Calculated properties

Formula  System  Functional  Remark  H(TS) − H(separated reactants) at 298 K on the singlet (S = 0) surface [kJ mol⁻¹]
the gas-phase ligand exchange Ir(acac)(CO)2 + GeH4 → IrH(CO)2 + GeH3OC(CH3)(CHC(CH3)(O))  acac: acetylacetonate  PW6B95-D3(BJ)//ωB97X-D3(BJ)  not checked against measurements; the saddle lies below the separated products  126.1